First-principles data

We ran LDA on a parallel bilayer of ZrS2 on H-MoTe2 in AbA AbC stacking (stacking written from the bottom layer up, anion sites capitalized, lattice mismatch fully accommodated by strain) (remark: not checked against measurements; rough, as the gap is nearly or fully closed) and found that its energy with respect to AbA BcA stacking is 94.77 meV per unit cell, its interlayer separation measured between the facing planes of atoms is 3.603 Å and its electrostatic potential jump from the vacuum below to the vacuum above is -568.2 mV.